A15 W3Si (Pm-3n), Zn substituting for Si, 1 in 8
functional: r²SCAN-L
density of states within about 0.4 eV of the Fermi level: 0.429 states/eV per atom

PdCu5Zn6 (Cmmm), neutral Cu vacancy (site 2 of 3), 36-atom cell, from the pure elements
functional: DFT-r2SCAN
defect formation energy: 0.67 eV

Hf3ZrN3 (R3m, rhombohedral)
functional: DFT-PBEsol
lowest optical phonon at the zone centre (negative if imaginary): 43.94 cm⁻¹

ZrCu2Si2 (I4/mmm), (100) surface, 11.2 Å film
functional: DFT-PBEsol
density of states within about 0.2 eV of the Fermi level: 0.438 states/eV per atom

Hf3AlN (Cmcm, orthorhombic), Bi on the Hf site (15-fold site), sublattice concentration 1/18
functional: DFT-r2SCAN
substitution energy: 3.39 eV

Mg2RhGa (P6_3/mmc, hexagonal), Pb on the Ga site, sublattice concentration 1/8
functional: DFT-PBEsol
density of states within about 0.4 eV of the Fermi level: 0.519 states/eV per atom

KTaN2 (I-42d, tetragonal), neutral Ta-site vacancy, 32-atom cell, chemical potentials of the pure elements
functional: DFT-PBEsol
defect formation energy: 13.83 eV

CrNi2 (I4/mmm, tetragonal), (001) face, d_slab = 10.7 Å
functional: DFT (LDA)
surface energy: 3.04 J/m2

C40 CrSi2, Cd on the Si site, doped with 4.17% cadmium
functional: DFT-r2SCAN
net spin moment of the cell: 1.921 μB
largest spin moment on one atom: 0.917 μB

ordered Ba1.5Sr1.5LaIn4 (I4/mmm, tetragonal)
functional: SevenNet-0 (machine-learned potential)
elastic Debye temperature: 130.8 K

AgNbSe3 (Cmcm, orthorhombic), (100) face, d_slab = 6.9 Å
functional: DFT-PBEsol
electron affinity: 5.11 eV

Nb5Ru (P4/mmm), neutral Nb vacancy (site 3 of 3), 24-atom cell
functional: DFT-r2SCAN
density of states within about 0.4 eV of the Fermi level: 0.851 states/eV per atom